Computed values

crystal  symmetry  case  measured  functional  remark  result
Ga7P6Sb  Cm  -  -  BEEF-vdW  doubtful  hole conductivity effective mass (directional harmonic mean) 0.309 mₑ
TiAg  Fd-3m  -  -  HSE12s  -  near-Fermi-level density of states (DOS, window half-width ≈ 0.4 eV) 0.580 states/eV per atom; spin polarization P close to the Fermi level 21.26 %; maximum local spin moment 1.641 μB
Rh2O3(II)-type iron sesquioxide  -  -1.5% (100) biaxial strain  unstrained Fe2O3 (α, R-3c): ordered moment 4.9 μB (for Fe, 4.2 K)  r²SCAN  -  maximum local spin moment 4.177 μB; E_strain 4.508 meV per atom; half-trace of the in-plane stress tensor (compression negative) -4.625 GPa
LuNi2  Fd-3m  fixed ScNi2 cell  -  optPBE-vdW  without LO-TO splitting  highest-frequency Γ mode without LO–TO splitting 325 cm-1
Sr2SiPtO6  I4/m  on the lattice of Sr2TiPtO6  -  HSE06  -  calculated direct band gap 1.447 eV
La2Pd3Au4  Fmmm  -2% (100) biaxial strain  -  PET-OMat-S (machine-learned potential)  -  E_strain 11.08 meV per atom; half-trace of the in-plane stress tensor (compression negative) -4.496 GPa
Hf2ZrVSe8  C2/m  -  -  r²SCAN+rVV10  -  near-Fermi-level density of states (DOS, window half-width ≈ 0.4 eV) 0.299 states/eV per atom; spin polarization P close to the Fermi level 66.91 %; maximum local spin moment 1.457 μB
AlBNSb  P3m1  -  -  rev-vdW-DF2  -  near-Fermi-level density of states (DOS, window half-width ≈ 0.4 eV) 0.158 states/eV per atom
Ti3Mo2C2N3  R3m  -  -  LDA  -  near-Fermi-level density of states (DOS, window half-width ≈ 0.2 eV) 0.443 states/eV per atom
Y3O  P6322  -  -  optPBE-vdW  -  calculated band gap 0.0 eV
WNi5Al4  P4/mmm  -1.5% (001) biaxial strain  -  HSE06  -  volume 12 Å3/atom
Y4SiPTeSe  Imma  ordering with C2/m symmetry, 100% of pairs unlike  -  LDA  -  near-Fermi-level density of states (DOS, window half-width ≈ 0.4 eV) 0.268 states/eV per atom